Simulation summary

## Y₅MgZn₆ (Immm)
r2SCAN results
CIE 1976 lightness: 76
color coordinate a*: 2
CIELAB b*: -3
chroma (C*ab): 3

## BaSr₂S₃ (Immm)
r2SCAN+rVV10 results
rate of change of the band gap with pressure: -36.9 meV/GPa
calculated bandgap volume deformation potential αV: 1.89 eV
calculated direct band gap deformation potential ∂Eg,dir/∂ln V: 2.52 eV
bulk modulus of elasticity: 51.2 GPa

## Na₂MnP₂O₇ (P1)
r2SCAN+U results
distance to the convex hull: 2 meV per atom
density: 3.01 g cm⁻³

## Ce₂ONCl (P3m1)
r2SCAN results
magnitude of the N quadrupole coupling constant: 0.358 MHz
position of the highest-frequency peak in the nitrogen NQR spectrum: 0.276 MHz
electric field gradient (EFG) Vzz at chlorine nuclei: 1.76 ×10²¹ V/m²
η of the EFG at Cl: 0.01
magnitude of the Cl quadrupole coupling constant: 3.47 MHz
position of the highest-frequency peak in the chlorine NQR spectrum: 1.74 MHz

## SrPtGe (P-6m2)
r2SCAN results
optical dielectric constant (real part, 633 nm): -11
ε2 at 633 nm: 9.8

## Sr₂ZnRhO₆ (I4/m)
r2SCAN results
elastic modulus c11: 231 GPa
elastic modulus c12: 86.0 GPa
elastic modulus c13: 122 GPa
elastic modulus c33: 200 GPa
elastic modulus c44: 29.2 GPa
elastic modulus c66: 55.5 GPa

## Y3Ni8Rh (R-3m)
r2SCAN results
shear modulus: 57.8 GPa
modulus of elasticity in tension: 153 GPa
Poisson coefficient: 0.33
density: 8.02 g cm⁻³
bulk modulus of elasticity: 147 GPa
universal anisotropic index: 0.29

## SrCoPoO₅ (C2/c)
r2SCAN+U results
minimum cobalt–oxygen bond distance d_min: 1.94 Å
minimum polonium–oxygen bond distance d_min: 2.04 Å
minimum strontium–oxygen bond distance d_min: 2.49 Å